ZrO₂:Ca (Pca2₁, 9.38% cation-site substitution, 4.69% of O sites vacant for charge balance), zero stress, single Zr₂₉Ca₃O₆₁ SQS, single domain, axis 1 ∥ long axis, axis 3 ∥ P (fluorite reference) by DFT (LDA) (remark: not checked against measurements; the polar phase is strongly distorted; functionals disagree widely) → e33 -0.97 C/m²
wurtzite Al₀.₇₅Sc₀.₂₅N with 8.33% Y on the cation sublattice, (0001) thin film under +3% biaxial strain, one quasirandom Al₃₂Sc₁₂Y₄N₄₈ supercell, monodomain state by DFT-PBEsol (remark: not checked against measurements) → e33 3.58 C/m², e31 -0.75 C/m², e15 -0.12 C/m², e31,f -3.97 C/m²
wurtzite GaN with 8.33% Gd on the cation sublattice, (0001) thin film under +1% biaxial strain, one quasirandom Ga₄₄Gd₄N₄₈ supercell, monodomain state by DFT (LDA) (remark: not checked against measurements) → e33 1.26 C/m², e31 -0.44 C/m², e15 -0.27 C/m², e31,f -0.86 C/m²
wurtzite AlN with 33.3% Lu on the cation sublattice, (0001) thin film under +1% biaxial strain, one quasirandom Al₃₂Lu₁₆N₄₈ supercell, monodomain state by r2SCAN+rVV10 (remark: not checked against measurements) → e33 2.43 C/m², e31 -0.72 C/m², e15 -0.24 C/m², e31,f -2.16 C/m²
Mg and Si co-doped wurtzite AlN (8.33% and 8.33% of cation sites, respectively), (0001) thin film under -2% biaxial strain, one quasirandom Al₄₀Mg₄Si₄N₄₈ supercell, monodomain state by DFT-PBEsol (remark: not checked against measurements) → e33 1.20 C/m², e31 -0.74 C/m², e15 -0.49 C/m², e31,f -1.08 C/m²
Mg and Ta co-doped wurtzite AlN (25% and 12.5% of cation sites, respectively), (0001) thin film under +1% biaxial strain, one quasirandom Al₃₀Mg₁₂Ta₆N₄₈ supercell, monodomain state by DFT-r2SCAN (remark: not checked against measurements) → e33 2.28 C/m², e31 -0.48 C/m², e15 -0.18 C/m², e31,f -1.69 C/m²
polar Pca2₁ ZrO₂ with anion-site N at 3.12% and charge-compensating O vacancies at 1.56% of the O sites, Zr₃₂O₆₁N₂ cell, single-domain (111) film at +2% equibiaxial strain, index 1 for the long axis and 3 for the direction of polarization with respect to fluorite by DFT-PBEsol (remark: not checked against measurements) → e33 -1.14 C/m², e31 -1.88 C/m², e32 -1.69 C/m², e15 -0.29 C/m², e24 0.81 C/m²
polar orthorhombic (Pca21) Hf0.5Zr0.5O2 with Si on 6.25% of the cation sites, (001) film at -2% biaxial strain, one quasi-random Hf15Zr15Si2O64 cell, single domain, axis 1 the long one and 3 along the polarization as counted from fluorite by DFT-r2SCAN (remark: not checked against measurements) → e33 -1.14 C/m², e31 -1.61 C/m², e32 -1.59 C/m², e15 -0.30 C/m², e24 0.94 C/m²
polar orthorhombic (Pca21) HfO2 with N on 1.56% of the anion sites and F on 1.56% of the anion sites, fully relaxed (zero stress), Hf₃₂O₆₂NF supercell, single ferroelectric domain, Voigt axes 1 ∥ long lattice vector and 3 ∥ P counted from fluorite by r2SCAN+rVV10 (remark: not checked against measurements) → e33 -1.27 C/m², e31 -1.53 C/m², e32 -1.40 C/m², e15 -0.24 C/m², e24 0.61 C/m²
ZrO₂:In (Pca2₁, 6.25% cation-site substitution, 1.56% of O sites vacant for charge balance), ε_biax = 0%, (111) film, one Zr₃₀In₂O₆₃ SQS, monodomain, axes: 1 long, 3 along P (P = 0 in fluorite) by DFT-PBEsol (remark: not checked against measurements) → e33 -1.34 C/m², e31 -1.40 C/m², e32 -1.54 C/m², e15 -0.17 C/m², e24 0.73 C/m²
polar orthorhombic (Pca21) Hf0.5Zr0.5O2 with Gd on 12.5% of the cation sites and compensating vacancies on 3.12% of the O sites, (111) film at 0% biaxial strain, one quasi-random Hf14Zr14Gd4O62 cell, single domain, axis 1 the long one and 3 along the polarization as counted from fluorite by DFT-r2SCAN (remark: not checked against measurements) → e33 -0.58 C/m², e31 -0.39 C/m², e32 -1.05 C/m², e15 0.15 C/m², e24 0.71 C/m²
polar Pca2₁ phase of ZrO₂ with 3.12 cat.% Sr and 3.12 cat.% W, zero stress, single Zr₃₀SrWO₆₄ SQS, single domain, axis 1 ∥ long axis, axis 3 ∥ P (fluorite reference) by r2SCAN+rVV10 (remark: not checked against measurements) → e33 -1.88 C/m², e31 -2.25 C/m², e32 -1.99 C/m², e15 -0.30 C/m², e24 0.76 C/m²
AlN (wurtzite), B content 16.7% of all cation sites, B in alternate (0001) layers only, relaxed lattice, Al₄₀B₈N₄₈ simulation cell, single ferroelectric domain by DFT-r2SCAN (remark: not checked against measurements) → e33 1.50 C/m², e31 -0.42 C/m², e15 -0.17 C/m², e31,f -0.84 C/m²
polar orthorhombic (space group No. 29) Hf₀.₅Zr₀.₅O₂ co-substituted with La (6.25% of cation sites) and Si (3.12% of cation sites) plus compensating O-site vacancies (1.56% of O sites), zero stress, single Zr₁₅Hf₁₄La₂SiO₆₃ SQS, single domain, axis 1 ∥ long axis, axis 3 ∥ P (fluorite reference) by r2SCAN+rVV10 (remark: not checked against measurements) → e33 -1.11 C/m², e31 -0.95 C/m², e32 -1.34 C/m², e15 0.05 C/m², e24 0.74 C/m²
wurtzite Al0.75Sc0.25N with Ge on 12.5% of the cation sites and compensating vacancies on 4.17% of the cation sites, stress-free, one quasi-random Al28Sc12Ge6N48 cell, single domain by DFT-HSE06 (remark: not checked against measurements) → e33 2.23 C/m², e31 -0.46 C/m², e15 -0.26 C/m², e31,f -1.47 C/m²
Na-substituted wurtzite Zn₀.₆₇Mg₀.₃₃O, 4.17% on cation sites, with 2.08% of O sites vacant to compensate, σ = 0, monodomain, single SQS configuration, Zn₃₀Mg₁₆Na₂O₄₇ by DFT-r2SCAN (remark: not checked against measurements) → e33 1.47 C/m², e31 -0.58 C/m², e15 -0.44 C/m², e31,f -1.41 C/m²
Hf₀.₅Zr₀.₅O₂:Gd (Pca2₁, 6.25% cation-site substitution, 1.56% of O sites vacant for charge balance), ε_biax = 0%, (001) film, one Hf₁₅Zr₁₅Gd₂O₆₃ SQS, monodomain, axes: 1 long, 3 along P (P = 0 in fluorite) by r2SCAN+rVV10 (remark: not checked against measurements) → e33 -1.51 C/m², e31 -1.37 C/m², e32 -1.63 C/m², e15 -0.20 C/m², e24 0.65 C/m²
wurtzite Al₀.₆₇Sc₀.₃₃N with 8.33% Ga on the cation sublattice, (0001) thin film under +3% biaxial strain, one quasirandom Al₂₈Sc₁₆Ga₄N₄₈ supercell, monodomain state by DFT (LDA) (remark: not checked against measurements) → e33 4.19 C/m², e31 -0.84 C/m², e15 -0.10 C/m², e31,f -5.54 C/m²
polar orthorhombic (Pca21) Hf0.5Zr0.5O2 with Al on 3.12% of the cation sites, Ga on 3.12% of the cation sites and compensating vacancies on 1.56% of the O sites, stress-free, one quasi-random Hf15Zr15AlGaO63 cell, single domain, axis 1 the long one and 3 along the polarization as counted from fluorite by DFT (LDA) (remark: not checked against measurements) → e33 -1.51 C/m², e31 -1.17 C/m², e32 -1.46 C/m², e15 -0.26 C/m², e24 1.01 C/m²
polar orthorhombic (Pca21) Hf₀.₅Zr₀.₅O₂ with Sn on 12.5% of the cation sites, zero stress, single Hf₁₄Zr₁₄Sn₄O₆₄ SQS, single domain, axis 1 ∥ long axis, axis 3 ∥ P (fluorite reference) by DFT-r2SCAN (remark: not checked against measurements) → e33 -2.29 C/m², e31 -3.62 C/m², e32 -2.21 C/m², e15 -0.52 C/m², e24 0.45 C/m²
polar orthorhombic (Pca21) HfO2 with Gd on 12.5% of the cation sites and Nb on 12.5% of the cation sites, stress-free, one quasi-random Hf24Gd4Nb4O64 cell, single domain, axis 1 the long one and 3 along the polarization as counted from fluorite by DFT (LDA) (remark: not checked against measurements) → e33 -1.81 C/m², e31 -1.56 C/m², e32 -1.53 C/m², e15 -0.20 C/m², e24 0.85 C/m²
polar orthorhombic (space group No. 29) ZrO₂ co-substituted with Gd (6.25% of cation sites) and Ce (3.12% of cation sites) plus compensating O-site vacancies (1.56% of O sites), zero stress, single Zr₂₉Gd₂CeO₆₃ SQS, single domain, axis 1 ∥ long axis, axis 3 ∥ P (fluorite reference) by DFT-r2SCAN (remark: not checked against measurements) → e33 -1.32 C/m², e31 -1.46 C/m², e32 -1.76 C/m², e15 -0.18 C/m², e24 0.73 C/m²
HfO₂:Ba (Pca2₁, 3.12% cation-site substitution, 1.56% of O sites vacant for charge balance), ε_biax = -2%, (111) film, one Hf₃₁BaO₆₃ SQS, monodomain, axes: 1 long, 3 along P (P = 0 in fluorite) by DFT (LDA) (remark: not checked against measurements) → e33 -2.16 C/m², e31 -1.10 C/m², e32 -1.77 C/m², e15 -0.09 C/m², e24 0.66 C/m²
polar orthorhombic (Pca21) ZrO2 with Ca on 3.12% of the cation sites and compensating vacancies on 1.56% of the O sites, (001) film at +2% biaxial strain, one quasi-random Zr31CaO63 cell, single domain, axis 1 the long one and 3 along the polarization as counted from fluorite by DFT-r2SCAN (remark: not checked against measurements) → e33 -1.97 C/m², e31 -3.17 C/m², e32 -2.23 C/m², e15 -0.59 C/m², e24 0.49 C/m²